* amorphous multicomponent oxide with In, Ga and Zn cations in a mole ratio of 2:1:1, Ga atom (with a share of the trapped electrons; neighbours O at 1.96, 2.00, 2.03 and 2.22 Å; nearest metal Ga at 2.48 Å; 1.63 Å from the defect) at an O vacancy holding one H (charge -1; as H on metal; the missing O was bonded to 1 In, 2 Ga and 1 Zn; nearest metals Ga at 1.6 Å, Ga at 1.6 Å, Zn at 2.1 Å, In at 2.1 Å and In at 3.7 Å): LAK on r²SCAN geometries (remark: such values missed their lab check; a learned potential made the glass; it may ionize in a larger cell; metals trap two of the electrons, and in HSE06 such forms are almost never as stable as charge +1) quadrupole coupling C_Q of ⁷¹Ga 18.8 MHz, field-gradient asymmetry η 0.61
* a-GaZnO (Ga:Zn = 2:1), Ga atom (bonded to 4 O; 3.81 Å from the defect) at an O vacancy (charge +2; the missing O was bonded to 2 Ga and 1 Zn; nearest metals Ga at 2.0 Å, Ga at 2.4 Å, Zn at 2.9 Å, Ga at 3.0 Å and Zn at 3.7 Å): HSE06 on r²SCAN geometries (remark: such values missed their lab check; a learned potential made the glass; includes a lasting rearrangement of the glass) quadrupole coupling C_Q of ⁷¹Ga 23.4 MHz
* amorphous In-Ga oxide (In:Ga = 1:2), Ga atom (bonded to 4 O at 1.83 to 1.95 Å), defect-free, quenched sample 3: HSE06 on r²SCAN geometries (remark: such values missed their lab check; a learned potential made the glass) quadrupole coupling C_Q of ⁷¹Ga 23.5 MHz
* Ga$_{2}$O$_{3}$ (amorphous), Ga atom (bonded to 3 O and 1 H; to 4 O without the defect; 1.71 Å from the defect) at an O vacancy holding one H (charge +1; as H on metal; the missing O was bonded to 3 Ga; nearest metals Ga at 1.9 Å, Ga at 1.9 Å, Ga at 2.2 Å, Ga at 3.2 Å and Ga at 3.4 Å): r²SCAN (remark: such values missed their lab check; a learned potential made the glass) quadrupole coupling C_Q of ⁷¹Ga 19.0 MHz, field-gradient asymmetry η 0.51
* low-density a-InGaZnO$_{4}$ model with ρ = 4.75 g·cm⁻³, Ga atom (bonded to 4 O; 3.90 Å from the defect) at interstitial H (charge -1; as a hydroxyl; nearest metals In at 2.5 Å, Zn at 2.7 Å, Zn at 2.7 Å, In at 3.6 Å and Ga at 3.6 Å): r²SCAN (remark: such values missed their lab check; a learned potential made the glass; metals trap two of the electrons, and in HSE06 such forms are almost never as stable as charge +1; the sign means little, as η is near 1) quadrupole coupling C_Q of ⁷¹Ga -20.6 MHz, field-gradient asymmetry η 0.91
* amorphous multicomponent oxide with In, Ga and Zn cations in a mole ratio of 1:1:4, Ga atom (with a share of the trapped electrons; neighbours O at 1.89, 1.92 and 1.92 Å; nearest metal Zn at 2.57 Å; 1.57 Å from the defect) at an O vacancy (charge 0; the missing O was bonded to 1 In, 1 Ga and 2 Zn; nearest metals Ga at 1.6 Å, Zn at 1.7 Å, In at 2.1 Å, Zn at 2.6 Å and Ga at 3.3 Å): HSE06 on r²SCAN geometries (remark: such values missed their lab check; a learned potential made the glass) quadrupole coupling C_Q of ⁷¹Ga -12.9 MHz, field-gradient asymmetry η 0.25
* amorphous multicomponent oxide with In, Ga and Zn cations in a mole ratio of 2:3:1, Ga atom (with a share of the trapped electrons; neighbours O at 1.90, 1.94 and 1.96 Å; nearest metal In at 2.65 Å; 4.07 Å from the defect) at interstitial H (charge -1; as a hydroxyl; nearest metals Ga at 2.3 Å, Ga at 2.4 Å, In at 2.7 Å, In at 2.8 Å and In at 3.0 Å): LAK on r²SCAN geometries (remark: such values missed their lab check; a learned potential made the glass; metals trap two of the electrons, and in HSE06 such forms are almost never as stable as charge +1; includes a lasting rearrangement of the glass) quadrupole coupling C_Q of ⁷¹Ga -33.0 MHz, field-gradient asymmetry η 0.56
* amorphous In-Ga-Zn oxide (In:Ga:Zn = 1:4:1), Ga atom (bonded to 4 O at 1.83 to 1.87 Å) (the lower in coupling of 2 such), defect-free, quenched sample 8: r²SCAN (remark: such values missed their lab check; a learned potential made the glass) quadrupole coupling C_Q of ⁷¹Ga -13.4 MHz, field-gradient asymmetry η 0.36
* amorphous Ga-Zn oxide (Ga:Zn = 1:1), Ga atom (bonded to 4 O at 1.80 to 1.90 Å), defect-free, quenched sample 5: r²SCAN (remark: such values missed their lab check; a learned potential made the glass) quadrupole coupling C_Q of ⁷¹Ga 15.8 MHz, field-gradient asymmetry η 0.66
* a-InGaO (In:Ga = 1:5), Ga atom (bonded to 5 O; 3.76 Å from the defect) at interstitial H (charge -1; as H on metal; nearest metals Ga at 1.6 Å, Ga at 2.1 Å, In at 2.9 Å, Ga at 3.0 Å and Ga at 3.0 Å): HSE06 on r²SCAN geometries (remark: such values missed their lab check; a learned potential made the glass; usually not the lowest form at this charge) quadrupole coupling C_Q of ⁷¹Ga 21.4 MHz
* a-InGaO (In:Ga = 1:1), Ga atom (bonded to 4 O at 1.83 to 1.88 Å) (the 3rd highest in coupling of 3 such), defect-free, quenched sample 8: HSE06 on r²SCAN geometries (remark: such values missed their lab check; a learned potential made the glass) quadrupole coupling C_Q of ⁷¹Ga -18.4 MHz
* amorphous multicomponent oxide with In, Ga and Zn cations in a mole ratio of 1:1:2, Ga atom (bonded to 4 O at 1.82 to 1.85 Å), defect-free, quenched sample 8: r²SCAN (remark: such values missed their lab check; a learned potential made the glass) quadrupole coupling C_Q of ⁷¹Ga -8.7 MHz, field-gradient asymmetry η 0.68
* amorphous multicomponent oxide with In, Ga and Zn cations in a mole ratio of 3:1:2, Ga atom (bonded to 5 O; to 4 O without the defect; 3.99 Å from the defect) at an O vacancy holding one H (charge -1; as H on metal; the missing O was bonded to 1 In and 3 Zn; nearest metals Zn at 1.7 Å, Zn at 1.9 Å, In at 2.0 Å, Zn at 2.1 Å and Zn at 3.3 Å): r²SCAN (remark: such values missed their lab check; a learned potential made the glass; it may ionize in a larger cell; metals trap two of the electrons, and in HSE06 such forms are almost never as stable as charge +1) quadrupole coupling C_Q of ⁷¹Ga 21.8 MHz, field-gradient asymmetry η 0.44
* a-GaZnO (Ga:Zn = 1:2), Ga atom (bonded to 4 O; 3.89 Å from the defect) at interstitial H (charge -1; as H on metal; nearest metals Zn at 1.7 Å, Zn at 1.8 Å, Zn at 1.9 Å, Zn at 2.6 Å and Zn at 3.3 Å): HSE06 on r²SCAN geometries (remark: such values missed their lab check; a learned potential made the glass; usually not the lowest form at this charge; the sign means little, as η is near 1) quadrupole coupling C_Q of ⁷¹Ga 12.2 MHz
* amorphous multicomponent oxide with In, Ga and Zn cations in a mole ratio of 3:2:1, Ga atom (bonded to 4 O; 2.69 Å from the defect) at an O vacancy (charge +2; the missing O was bonded to 1 Ga and 3 Zn; nearest metals Zn at 2.4 Å, Zn at 2.5 Å, Zn at 2.6 Å, Ga at 2.7 Å and In at 3.1 Å): HSE06 on r²SCAN geometries (remark: such values missed their lab check; a learned potential made the glass) quadrupole coupling C_Q of ⁷¹Ga 27.5 MHz
* amorphous In-Ga-Zn oxide (In:Ga:Zn = 1:3:6), Ga atom (bonded to 5 O; 3.70 Å from the defect) at an O vacancy (charge 0; the missing O was bonded to 3 In and 1 Zn; nearest metals In at 2.0 Å, Zn at 2.4 Å, In at 2.5 Å, In at 2.5 Å and In at 3.0 Å): r²SCAN (remark: such values missed their lab check; a learned potential made the glass; it may ionize in a larger cell) quadrupole coupling C_Q of ⁷¹Ga -25.4 MHz, field-gradient asymmetry η 0.03
* a-GaZnO (Ga:Zn = 1:5), Ga atom (bonded to 4 O at 1.82 to 1.88 Å), defect-free, quenched sample 5: r²SCAN (remark: such values missed their lab check; a learned potential made the glass) quadrupole coupling C_Q of ⁷¹Ga 11.1 MHz, field-gradient asymmetry η 0.75
* amorphous multicomponent oxide with In, Ga and Zn cations in a mole ratio of 1:2:1, Ga atom (bonded to 4 O at 1.84 to 1.92 Å), defect-free, quenched sample 8: HSE06 on r²SCAN geometries (remark: such values missed their lab check; a learned potential made the glass) quadrupole coupling C_Q of ⁷¹Ga 17.2 MHz
* a-GaZnO (Ga:Zn = 5:1), Ga atom (bonded to 6 O at 1.89 to 2.12 Å), defect-free, quenched sample 8: r²SCAN (remark: such values missed their lab check; a learned potential made the glass; the sign means little, as η is near 1) quadrupole coupling C_Q of ⁷¹Ga -16.5 MHz, field-gradient asymmetry η 0.97
* amorphous multicomponent oxide with In, Ga and Zn cations in a mole ratio of 5:1:6, Ga atom (bonded to 4 O; 2.41 Å from the defect) at an O vacancy (charge +2; the missing O was bonded to 1 In, 1 Ga and 2 Zn; nearest metals Zn at 1.9 Å, Zn at 2.2 Å, Ga at 2.4 Å, In at 2.6 Å and Zn at 3.1 Å): LAK on r²SCAN geometries (remark: such values missed their lab check; a learned potential made the glass) quadrupole coupling C_Q of ⁷¹Ga 11.8 MHz
* amorphous multicomponent oxide with In, Ga and Zn cations in a mole ratio of 2:1:3, Ga atom (bonded to 5 O; 2.39 Å from the defect) at interstitial H (charge +1; as a hydroxyl; nearest metals Ga at 2.4 Å, In at 2.5 Å, Zn at 2.6 Å, Zn at 2.7 Å and In at 3.2 Å): r²SCAN (remark: such values missed their lab check; a learned potential made the glass; includes a lasting rearrangement of the glass) quadrupole coupling C_Q of ⁷¹Ga -9.5 MHz, field-gradient asymmetry η 0.68
* a-InGaO (In:Ga = 2:1), Ga atom (with a share of the trapped electrons; neighbours O at 1.87, 1.95 and 1.97 Å; nearest metal In at 2.65 Å; 1.81 Å from the defect) at an O vacancy holding one H (charge -1; as H on metal; the missing O was bonded to 2 In and 1 Ga; nearest metals In at 1.6 Å, Ga at 1.8 Å, In at 2.2 Å, In at 3.5 Å and In at 3.5 Å): HSE06 on r²SCAN geometries (remark: such values missed their lab check; a learned potential made the glass; it may ionize in a larger cell; metals trap two of the electrons, and in HSE06 such forms are almost never as stable as charge +1) quadrupole coupling C_Q of ⁷¹Ga 18.5 MHz, field-gradient asymmetry η 0.27
* amorphous multicomponent oxide with In, Ga and Zn cations in a mole ratio of 1:3:2, Ga atom (bonded to 4 O; 3.00 Å from the defect) at interstitial H (charge -1; as a hydroxyl; nearest metals Ga at 2.4 Å, Zn at 2.4 Å, In at 2.7 Å, Ga at 3.0 Å and Ga at 3.0 Å): r²SCAN (remark: such values missed their lab check; a learned potential made the glass; metals trap two of the electrons, and in HSE06 such forms are almost never as stable as charge +1) quadrupole coupling C_Q of ⁷¹Ga -17.2 MHz, field-gradient asymmetry η 0.84